[HSE06+D3(BJ)//r2SCAN+rVV10] supported Ir cluster of 4 atoms on α-SiO2(101) (cristobalite) with 4.9 single SiOH/nm², most favorable adsorption geometry found, cluster unreacted with the surface (remark: the same calculation in r2SCAN+rVV10 missed its lab check; may include a change of the surface itself; rests on an intact structure that is metastable against reacting with the surface): binding energy per atom against isolated adatoms (positive if bound) = 2.31 eV
[ωB97M-V/SMD//B3LYP-D4] the second intermediate in the aqueous oxidation of the Ge-Si bond of Ge(SiH3)3-SiH3 (a cluster model of SiGe) by HO2⁻, 3 further explicit waters, etchant at 1 mol/L, multistep oxidation; at this point: with the bond broken and nothing in its place: intrinsic atomic orbital charge on the central Ge = -0.60 e, intrinsic atomic orbital charge on the leaving Si = 1.01 e